DFT results

compound & system & method & remark & ΔEr (gaseous product desorbed) [eV] \\
\hline
amorphous HfO₂ with 6.7 OH/nm² & reaction OctPO3H2* → OctPO3H2 at a full inhibitor layer of octylphosphonic acid (bound by OctPO3H2 + OH* → PC8H17O3* + H* + H2O; 5.0 per nm²), in-plane cell area 1.19 nm² & r2SCAN+rVV10 & this method missed its lab check on layers' densities and losses; one patch of a glass that a learned potential made & 2.42 \\